First-principles data

Crystal  Functional  Calculated energy band gap [eV]
zincblende SnGe  HSE06 hybrid DFT  0.00